Simulation summary

[optB88-vdW//rev-vdW-DF2] adsorbed SiH3 on Mo(110) with preadsorbed N(CH3)2 at 2.7 per nm², 1.12 nm² cell (remark: the same calculation in rev-vdW-DF2 missed its lab check on clean surfaces): formation energy (against SiH4(g) and H2(g)) = -2.05 eV, change in adsorption energy from the clean surface (positive if weaker) = -0.09 eV
[optB88-vdW//rev-vdW-DF2] cyclo[C(CC)CCC(CH)CHCH]* on Ru(10-15) (remark: the same calculation in rev-vdW-DF2 missed its lab check): formation energy (against CH4(g) and H2(g)) = 9.29 eV
[rev-vdW-DF2] surface-bound AlH3Br on aluminum-terminated Al3Ti(110) (remark: this method missed its lab check; some starts fell apart, so it may be short-lived): formation energy (against Al(s), HBr(g) and H2(g)) = -2.18 eV
[optB88-vdW//rev-vdW-DF2] Rh(chd) adsorbed on Rh(211), chd: 1,3-cyclohexadiene (remark: the same calculation in rev-vdW-DF2 missed its lab check): formation energy (against Rh(s), CH4(g) and H2(g)) = 4.05 eV
[RPBE//rev-vdW-DF2] CH3NHCH adsorbed on Ir(111) (remark: the same calculation in rev-vdW-DF2 missed its lab check): formation energy (against CH4(g), NH3(g) and H2(g)) = 2.19 eV
[HSE06 (relaxed in HSE06)] O-site N dopant in low-density a-InGaZnO4 (5.53 g/cc), at an O site originally bonded to Ga at 1.88 Å, Zn at 1.99 Å, Ga at 2.02 Å, In at 2.31 Å, Fermi level at the conduction band minimum, against ½N2 and ½O2 (remark: a learned potential made the glass; not checked against measurements, and a related check on crystals missed; one site in one model): formation energy (charge +1) = 5.10 eV, formation energy (charge 0) = 4.86 eV, formation energy (charge -1) = 3.46 eV
[hybrid DFT (HSE06)] N on O's site in amorphous In-Zn oxide (In:Zn = 2:1), at an O site originally bonded to In at 2.07 Å, In at 2.15 Å, In at 2.23 Å, In at 2.52 Å, Fermi level at the conduction band minimum, against ½N2 and ½O2 (remark: a learned potential made the glass; not checked against measurements, and a related check on crystals missed; a single hole may be bound too weakly; one site in one model): formation energy (charge 0) = 4.65 eV